| crystal | symmetry | case | method | remark | result |
|---|---|---|---|---|---|
| reactant complex of the gas-phase protolysis MoH2(EtCp)2 + HCOOH → MoH2(EtCp)(HCOO) + EtCpH | - | singlet; EtCpH: 1-ethylcyclopentadiene | ωB97X-D3(BJ) | - | distance between the H and C atoms that become bonded in the reaction 2.79 Å; H–C Mayer BO (bond made in the reaction) 0.00 |
| AlN | - | Sb-on-N substitution, charge +1, spin 1/2, about C3v symmetry, nucleus: Al with 3 N at 1.86 to 1.87 Å and 1 Sb at 2.39 Å, 2.39 Å from the atom with the most spin, mean of 3 alike | HSE06 | - | aluminum-27 nuclear quadrupole coupling eQV_zz/h 7.00 MHz; electric field gradient asymmetry parameter 0.48; N↑ − N↓ in the atom's Voronoi cell 0.018 electrons; p-orbital spin population in the atom's PAW sphere 0.002 electrons; d contribution to the site's PAW-sphere spin magnetisation 0.003 electrons |
| Ru | P63/mmc | ordered Al-for-Ru substitution (1 per 16 Ru sites), charge-neutral Ru15Al cell with P-6m2 symmetry, under [0001] uniaxial tensile stress, remaining stresses zero | r2SCAN | run without spin, though a magnetic state lies lower at the highest stress | length of the most stretched Ru–Ru bond at 12.5% tensile strain 3.015 Å; length of the most stretched Ru–Ru bond at 15% tensile strain 3.111 Å; length of the most stretched Ru–Ru bond at 17.5% tensile strain 3.200 Å |
| amorphous In-Ga oxide (In:Ga = 3:1) | - | In atom (bonded to 5 O; 3.71 Å from the defect) at interstitial H (charge -1; as H on metal; nearest metals In at 1.8 Å, In at 2.1 Å, In at 2.8 Å, In at 2.9 Å and In at 3.5 Å) | r2SCAN | such values missed their lab check, which had only other elements; a learned potential made the glass; usually not the lowest form at this charge | QCC C_Q for In-115 -115 MHz; quadrupolar asymmetry parameter η_Q 0.38 |
| orthorhombic MoN | Pnma | oxygen trapped by the nitrogen vacancy, O coordinated by 6 Mo and 3 N, vacancy formation energy included, O from H2O releasing H2, removed N referenced to elemental N | r2SCAN+rVV10 on rescaled r2SCAN geometries | not checked against measurements; the defect's cell may have distorted, which slightly raises its energy | dissolution energy neglecting zero-point vibrations 1.11 eV; solution energy E_sol with r²SCAN ZPE 0.87 eV |
| cubic InP | F-43m | manganese on an indium site at a coherent twin boundary (CTB) on (111), rotational twin, charge state -1 | PBEsol on rescaled r2SCAN geometries (VASP) | not checked against measurements; a relaxation didn't converge; uncertain by about 0.005 eV from the potential step across the fault | dopant segregation energy at the site closest to the fault plane, taken from the side of the polar fault with the lower dopant energy, negative values meaning segregation is favored 0.007 eV; minimum segregation energy over sites near the planar fault, for the side of the polar fault on which the defect has the lower energy, negative if bound to the fault -0.001 eV |
| amorphous In-Ga-Zn oxide (In:Ga:Zn = 1:2:1) | - | O atom (bonded to 1 In and 2 Ga; 3.49 Å from the defect) at an O vacancy (charge 0; the missing O was bonded to 1 In, 1 Ga and 1 Zn; nearest metals Ga at 1.7 Å, Zn at 1.7 Å, In at 2.9 Å, Ga at 3.1 Å and Ga at 3.2 Å) | r2SCAN | not checked against measurements; a learned potential made the glass; includes a lasting rearrangement of the glass; with the core hole its sign may differ | ΔE_B(O 1s, initial state) with respect to the pristine-film O average 0.26 eV; O 1s binding energy shift without final-state effects, relative to the same atom in the absence of the defect -0.02 eV |
| gaseous BMe2(SMe2) | - | name: (dimethyl sulfide)dimethylboron | ωB97M-V//ωB97X-D3(BJ) | not checked against measurements | first adiabatic ionization energy 4.81 eV |
| hydroxylated (1-102) surface of α-Al2O3 at OH coverages of 4.1 nm⁻² (terminal) and 4.1 nm⁻² (bridging) | - | band of the bend of OH bonded to three Al (the 2nd highest in wavenumber of 4 such; one mode per cell) at the reacting site after the step O-H* + SiMe3(NMe2) → O-SiMe3* + HNMe2, supercell cross-section 1.2 nm² | rev-vdW-DF2 | not checked against measurements; the product may have lower forms | I_IR per cell (E ⊥ surface) 0.1 km/mol |
| O3 on alpha-cristobalite SiO2(101) bearing 4.9 surface Cl per nm² | - | associative (non-dissociative) adsorption at 0.61 nm⁻² | HSE06-D3//r2SCAN+rVV10 | not checked against measurements; at best metastable, as a reacted form is lower in r2SCAN+rVV10 | adsorption energy E_ads (negative = exothermic) -0.16 eV |
| gas-phase ligand exchange Ir(Me-amd)(CO)2 + Al(CH3)3 → Ir(CH3)(CO)2 + Al(Me-amd)(CH3)2 | - | Me-amd: N,N'-dimethylacetamidinate | r2SCAN-D4//ωB97X-D3(BJ) | not checked against measurements | enthalpy of reaction at 298 K 26.1 kJ mol⁻¹ |
| monoclinic HfO2 | P21/c | Br on O's site, charge +2, spin 1/2, on the O site with 3 Hf at a mean 2.08 Å, about C1 symmetry, nucleus: O with 4 Hf at 2.17 to 2.28 Å, 4.89 Å from the atom with the most spin | HSE06 | this charge is never the stable one | p-orbital spin population in the atom's PAW sphere 0.021 electrons |
| H-covered Ge(111) | - | reaction GeH4(g) + H* → GeH3* + H2(g) (exchange with a surface group; the molecule's Ge atom gives one of its own H atoms to the leaving group, and takes the surface's) at a surface Ge atom, 1.25 nm² cell | transition-state theory on HSE06-D3(BJ)//r2SCAN+rVV10 | not checked against measurements | common logarithm of the barrier-crossing frequency per free site, in s⁻¹, from the gas at 1 Torr and 300 °C -11.8; common logarithm of the barrier-crossing frequency per free site, in s⁻¹, from the gas at 1 Torr and 400 °C -9.2; common logarithm of the barrier-crossing frequency per free site, in s⁻¹, from the gas at 1 Torr and 500 °C -7.3; log10 of the surface reaction rate constant in s⁻¹, starting from the adsorbed state, at 300 °C -4.7; log10 of the surface reaction rate constant in s⁻¹, starting from the adsorbed state, at 400 °C -2.0 |
| first transition state in the aqueous oxidation of the Si-Si bond of SiH(OSiH3)(SiH3)-SiH3 (a cluster model of silicon's native oxide) by H2O2 with HF | - | 3 further explicit waters, etchant at 1 mol/L, its parts already together, multistep oxidation; at this point: Si-O forms and 2 H transfers | B3LYP-D4/C-PCM | - | interatomic distance r(Si-Si) for the bond to the departing group 2.354 Å; imaginary frequency magnitude 543 1/cm; forming Si–O bond distance 2.087 Å; bond angle between the attacking and departing groups 90 deg |
| GaAs | - | Ta-on-Ga substitution, charge +1, spin 1/2, about D2d symmetry, nucleus: As with 4 Ga at 2.45 to 2.46 Å, 4.73 Å from the atom with the most spin, mean of 4 alike | PBEsol on HSE06 geometries | - | ⁷⁵As nuclear quadrupole coupling constant -3.37 MHz; N↑ − N↓ in the atom's Voronoi cell 0.005 electrons |
| amorphous In-Zn oxide (In:Zn = 5:1) | - | In atom (bonded to 5 O; 3.89 Å from the defect) at an O vacancy (charge +2; the missing O was bonded to 2 In and 1 Zn; nearest metals Zn at 2.3 Å, In at 2.3 Å, In at 2.5 Å, Zn at 3.0 Å and Zn at 3.1 Å) | LAK on r2SCAN geometries | such values missed their lab check, which had only other elements; a learned potential made the glass | QCC C_Q for In-115 267 MHz |
| one H2O molecule on free-standing graphene with a trivacancy | - | in its physisorption well | HSE06-D3(BJ) on r2SCAN+rVV10 geometries | the molecule can also react with the sheet | total spin magnetic moment 1 Bohr magnetons |
| reaction Hf(N(CH3)2)2Cp(NH)* → Hf(N(CH3)2)2(Cp)* + NH* on Hf/N-terminated HfN(100) | - | - | rev-vdW-DF2 | this method puts whole depositions too far uphill | surface reaction energy ΔE, each adsorbate in its own cell 1.46 eV |
| AlF3 on the Al-terminated (110) surface of Al3Ta precovered with 8.6 C/nm² | - | cell cross-section 1.4 nm^2 | rev-vdW-DF2 | this method missed its lab check on clean surfaces; the surface itself rearranges; the layer rearranges into a lower form than its reference; the layer has a lower arrangement that the search missed; may include a further rebuilding of the surface | E_ads (negative if bound) -2.94 eV |
| wurtzite AlN with Sr on 8.33% of the cation sites and Sn on 8.33% of the cation sites | - | stress-free, one quasi-random Al40Sr4Sn4N48 cell, uniform polarization reversal through the layered hexagonal structure | r2SCAN+rVV10 | this method missed its lab check; real films switch at far lower fields | ideal coercive field from the steepest point of the switching energy profile, forward 33.5 MV/cm; ideal coercive field from the steepest point of the switching energy profile, backward 32.1 MV/cm |
| clean Re(0001) single-crystal surface | - | ordered monolayer of the amine C18H39N (R-NH2 → RNH2*, R = octadecyl), molecular coverage 3.81 nm⁻², 1 per periodic cell | rev-vdW-DF2 | not checked against measurements | ΔE_rxn per molecule (vs uncoated surface + gas, negative if favourable) -2.56 eV; reaction energy per unit area relative to the uncoated surface and gas-phase molecules (negative = favorable) -9.8 eV/nm²; work function of the unfunctionalized surface 5.33 eV |
| amorphous 1:3:2 indium-gallium-zinc oxide | - | O atom (bonded to 1 Ga and 2 Zn; 3.62 Å from the defect) at interstitial H (charge -1; as a hydroxyl; nearest metals Ga at 2.4 Å, Zn at 2.5 Å, In at 2.6 Å, Zn at 2.8 Å and Zn at 2.8 Å) | LAK on r2SCAN geometries | such values missed their lab check; a learned potential made the glass; metals trap two of the electrons, and in HSE06 such forms are almost never as stable as charge +1 | ¹⁷O C_Q -3.13 MHz |
| amorphous In-Ga oxide (In:Ga = 1:5) | - | O atom (of a hydroxyl; neighbours Ga at 1.99 Å (which has 5 O), Ga at 1.99 Å (4 O), Ga at 2.03 Å (5 O); H at 0.998 Å; 1.0 Å from the defect) at an O vacancy with two H 4.2 and 7.2 Å away (charge +2; as one H on metal and a hydroxyl; the missing O was bonded to 3 Ga; the metals nearest to the vacant site are Ga at 1.9 Å, Ga at 2.2 Å, Ga at 2.3 Å, Ga at 3.0 Å and Ga at 3.0 Å) | HSE06 on r2SCAN geometries | such values missed their lab check; a learned potential made the glass | ¹⁷O C_Q -4.04 MHz; quadrupolar asymmetry parameter η_Q 0.54 |
| Ga2O3 in the amorphous phase | - | O atom (of a hydroxyl; neighbours Ga at 1.89 Å (which has 4 O), Ga at 2.05 Å (5 O); H at 0.985 Å; 0.99 Å from the defect) at interstitial H (charge -1; as a hydroxyl; nearest metals Ga at 2.3 Å, Ga at 2.3 Å, Ga at 2.4 Å, Ga at 2.5 Å and Ga at 2.9 Å) | LAK on r2SCAN geometries | such values missed their lab check; a learned potential made the glass; metals trap two of the electrons; includes a lasting rearrangement of the glass; the sign means little, as η is near 1 | ¹⁷O C_Q 5.46 MHz; quadrupolar asymmetry parameter η_Q 0.96 |
| amorphous gallium zinc oxide with an atomic Ga:Zn ratio of 1:2 | - | O atom (of a hydroxyl; neighbours Zn at 2.00 Å (which has 4 O), Zn at 2.06 Å (4 O), Ga at 2.12 Å (3 O); H at 0.996 Å; 1.0 Å from the defect) at interstitial H (charge -1; as a hydroxyl; nearest metals Zn at 2.5 Å, Ga at 2.5 Å, Zn at 2.6 Å, Ga at 2.7 Å and Zn at 2.8 Å) | LAK on r2SCAN geometries | such values missed their lab check; a learned potential made the glass; it may ionize in a larger cell; metals trap two of the electrons, and in HSE06 such forms are almost never as stable as charge +1 | ¹⁷O C_Q -4.19 MHz; quadrupolar asymmetry parameter η_Q 0.31 |
| cubic Sc2O3 | - | defect pair of an Al-on-Sc substitution and an O vacancy defect, q = +1, point group C1 | PBEsol at r2SCAN's lattice | - | defect bond length d_Al-O (shortest) 1.852 Å |
| Hf2Si2O5N2 glass | - | reaction Hf-O + HBr → Hf-Br + H-O of one molecule with one Hf-O bond, for scission of one 2.01 Å bond chosen for a low saddle-point energy, between the attacked Hf (bonded to 5 O, 1 N) and the leaving O (bonded to 1 Si, 2 Hf, at 94° and 162° to the bond) | r2SCAN+rVV10 | this method missed its lab check on reaction energies; a learned potential made the glass; other bonds change too; the search is unsure in glasses with a metal; the molecule falls apart with no barrier | energy change on reaction, starting from the free gas and the gas-free glass (negative when favoured) 0.09 eV |
| β-Ga2O3 (C2/m) with Ce on 1.67% of the Ga sites (6.3×10²⁰ cm⁻³) | - | periodic array of neutral dopants, site beside 6 O, at the undoped r2SCAN lattice, no spin-orbit coupling | TASK on r2SCAN geometries | not checked against measurements; dopant states pin the Fermi level, so the carrier count is an estimate | VBM energy of the doped crystal relative to the pristine VBM, after alignment at the host cores -0.007 eV; VBM spectral weight 84 %; percentage contribution of cerium to the valence band maximum (VBM) 0.5 %; VBM spin splitting (minority − majority) -0.001 eV; E_C(doped) − E_C(undoped) with the host cores aligned 0.058 eV; band-unfolding weight of the CBM state 96 % |
| Si(110) covered with hydrogen except at the reacting site | - | band of the Si-H stretch of SiH bonded to three Si (3 modes per cell) beside the reacting site before the step SiHCl3(g) → SiCl3* + H* (at two bonded surface atoms (bare Si and bare Si)), supercell cross-section 1.3 nm² | PBEsol | - | harmonic band position averaged over modes with intensities as weights 2075 1/cm |
| TiSi2 | Fddd | Sb migration by the interstitial mechanism, axes a < b < c | r2SCAN | - | Bader charge of Sb in the lowest-energy configuration -0.55 e; magnetic moment of Sb in the lowest-energy state 0 Bohr magnetons; defect relaxation volume in the ground state 26.9 Å³; d_min(Sb-Ti) in the lowest-energy configuration 2.65 Å; d_min(Sb-Si) in the lowest-energy configuration 2.67 Å |
| amorphous gallium zinc oxide with an atomic Ga:Zn ratio of 1:1 | - | Ga atom (bonded to 4 O; 3.75 Å from the defect) at an O vacancy (charge +2; the missing O was bonded to 4 Zn; nearest metals Zn at 2.3 Å, Zn at 2.5 Å, Zn at 2.7 Å, Zn at 2.7 Å and Ga at 3.3 Å) | HSE06 on r2SCAN geometries | such values missed their lab check; a learned potential made the glass | ⁷¹Ga quadrupole coupling C_Q (eQV_zz/h) 21.7 MHz |
| ferroelectric o-phase (Pca21) Hf0.5Zr0.5O2 (001) layer between two grounded W (110) contacts | - | 8 cation planes thick, ordered alloy, bcc W strained to fit the film, abrupt single-domain model, polarization counted from cubic fluorite, with 1/2 F added for each outermost cation at its top interface, at the top electrode | LDA on r2SCAN+rVV10 geometries | the same calculation in r2SCAN+rVV10 missed its lab check; includes any change in the interface's bonding | ΔΦ_B for electrons (P away from electrode − P toward electrode) -0.72 eV |